Calculated properties

Compound & System & Functional & Remark & Activation barrier from the adsorbed reactant [eV] \\
\hline
dissociation of adsorbed SiH$_{3}$SiHSiH$_{3}$ into adsorbed SiH$_{3}$SiH and SiH$_{3}$ on the Si-terminated (112) surface of tetragonal MoSi$_{2}$ & - & r2SCAN+rVV10//rev-vdW-DF2 & the same calculation in rev-vdW-DF2 missed its lab check; the saddle is mainly another motion than the bond's breaking & 0.55 \\
decomposition of adsorbed SiCl$_{2}$OCH(CH$_{2}$N(CH$_{3}$)$_{2}$)(CH$_{3}$) to adsorbed dmap and adsorbed SiCl$_{2}$ on the Ni/Si-terminated (111) surface of NiSi & dmap: 1-dimethylamino-2-propoxide & optB88-vdW//rev-vdW-DF2 & the same calculation in rev-vdW-DF2 missed its lab check & 0.43 \\